Calculated properties

1. MeOH adsorbed on Si(111), with one OH on each top Si atom, intact molecule, surface coverage 0.87 nm^-2: r2SCAN+rVV10 (remark: an idealized termination) shortest hydrogen bond (O-H···O), adsorbate H to acceptor 1.68 Å, largest change in O–H bond distance upon adsorption 0.028 Å, largest change in C–O bond distance upon adsorption 0.009 Å, largest change in C–H bond distance upon adsorption -0.007 Å
2. EtSH adsorbed on GaN(10-10), with one NH2 on each top Ga and one H on each top N, intact molecule, surface coverage 1.01 nm^-2: r2SCAN+rVV10 length of the shortest S-H···N H-bond, measured from the adsorbate H atom to the acceptor 2.07 Å, largest change in S–H bond distance upon adsorption 0.021 Å
3. HNMe2 adsorbed on β-Si3N4(0001) with 6.0 Si-H and 6.0 NH per nm², intact molecule, surface coverage 0.67 nm^-2: r2SCAN+rVV10 length of the shortest N-H···N H-bond, measured from the surface H atom to the acceptor 2.16 Å